DFT results

| Compound | Space group | Case | observed | Functional | Remark | Result |
|---|---|---|---|---|---|---|
| FeIr3Ni2 | Cmmm | on the lattice of FeCo3Ni2 | - | SevenNet-0 (machine-learned potential) | - | VRH shear modulus G 124.4 GPa; isotropic Young's modulus in the Voigt–Reuss–Hill (VRH) scheme 346.9 GPa; Poisson's ratio (Voigt–Reuss–Hill average) 0.395; longitudinal sound velocity vl (polycrystalline) 6.126 km/s; transverse sound velocity vt of the polycrystalline aggregate 2.557 km/s; Debye temperature from elastic constants 388.3 K |
| Ni2AgSn6 | C2/m | - | - | PBEsol | - | heat of formation -0.10 eV atom⁻¹ |
| Ta2Mn3Co | R-3m | - | - | SevenNet-0 (machine-learned potential) | without LO-TO splitting | highest phonon wavenumber at q = 0 (without LO–TO splitting) 289 cm-1 |
| InGa6N7 | R3m | -1% uniaxial strain along [1-100] | - | PET-OMAD-S+D3(BJ) (machine-learned potential) | - | E(ε) − E(0) 0.851 meV atom⁻¹; uniaxial stress (tension positive) -2.344 GPa |
| MnFeCo3Ni2Pd | C2/c | - | - | PET-OMat-S (machine-learned potential) | - | volume per atom 11.8 A^3/atom |
| NaYAg2Cl6 | R3 | at p = 6 GPa | - | HSE06 | - | a-axis lattice constant 6.686 Å; unit cell dimension c 17.37 Å; ρ_calc 4.002 g/cc; avg. NN distance rNN 2.564 Å; average nearest-neighbor distance at the 6-coordinate Y site 2.585 Å |
| Rb3NbSeTe3 | R3m | - | - | TASK | - | electron effective mass m* 1.35 m_0 |
| KCoF3 | P4/mmm | +0.75% uniaxial strain parallel to [001] | - | LDA | - | magnetic moment 0.00 μB per atom |
| Co2Ag3Cu3 | Amm2 | shear strain of +4.5% between the [010] and [001] directions | - | HSE06 | - | calculated energy band gap 0.00 eV |
| ZrFe5B2 | Immm | ferromagnetic | - | HSE06 | - | density of states within about 0.2 eV of the Fermi energy 0.316 states/eV per atom; electron spin polarization in an energy window around EF -1.87 %; maximum local spin moment 2.825 μB |
| BaK2GeSSe3 | P1 | - | - | r2SCAN | - | calculated energy band gap 2.35 eV |
| TaCo2Al | Fm-3m | -0.5% biaxial strain in the (001) plane | unstrained TaCo2Al (L2_1, Fm-3m): saturation moment per atom = 0.375 μB | PBEsol | doubtful: the smearing may have much effect on the result | magnetic moment 0.49 μB per atom |
| Sc6In2BN | P4/mmm | - | - | PBEsol | - | C44 75.42 GPa; Poisson's ratio (Voigt–Reuss–Hill average) 0.185; longitudinal sound velocity vl (polycrystalline) 6.539 km/s; transverse sound velocity vt of the polycrystalline aggregate 4.066 km/s; Debye temperature from elastic constants 504.1 K |
| Hg5Se4Te | Immm | - | - | PBEsol | - | volume per atom 23.8 A^3/atom |
| LaCu5 | F-43m | - | LaCu5 (P6/mmm): formation enthalpy = -75.7 kJ/mol (298 K) | PBEsol | - | heat of formation -0.09 eV atom⁻¹ |
| Ba2Sr2SiGe | P-4m2 | - | - | PET-MAD-S 1.6 (machine-learned potential) | - | softest optical mode frequency at q = 0 (negative if unstable) 35.97 cm-1 |